Within DFT (r2SCAN), the (10-11) face of V<sub>3</sub>C (vanadium carbide) (P6<sub>3</sub>22, hexagonal) is found to have an E<sub>vac</sub> − E<sub>F</sub> of 3.7 eV.
(S8)3(AsI3) (R3m) was studied in r2SCAN+rVV10, where its volumetric mass density equals 2.68 g/cm^3, its decomposition energy (negative if stable) equals 0 meV/atom and its cohesive energy per atom equals 2.91 eV/atom.
The (01-12) face of ZrNb<sub>7</sub> intermetallic (R-3m, rhombohedral) was studied in DFT (r2SCAN), where its E<sub>vac</sub> − E<sub>F</sub> equals 4.5 eV.
Within PBE0, Sr<sub>5</sub>(BO<sub>3</sub>)<sub>3</sub>I (C222<sub>1</sub>, orthorhombic) is found to have a calculated direct band gap of 6.46 eV, a volumetric mass density of 4.412 g/cm^3 and a decomposition energy (negative if stable) of 37 meV/atom.
Ti<sub>8</sub>Rh<sub>7</sub>Al<sub>15</sub> intermetallic (Imm2, orthorhombic) was studied in DFT (r2SCAN), where its ΔE<sub>f</sub> equals -0.8 eV/atom.
Ta<sub>4</sub>Fe<sub>3</sub>Os intermetallic (Pmmm, orthorhombic) (non-spin-polarized) was studied in DFT (r2SCAN), where its ΔE<sub>f</sub> equals 0.0 eV/atom.
Within DFT (r2SCAN), Ti5NbC3 (C2/m) is found to have a ΔE<sub>f</sub> of -0.7 eV/atom.
Within r2SCAN+rVV10, InGaSeS2 (R3m) is found to have a relative mass taken up as O<sub>2</sub> in the first step of 2.4 %.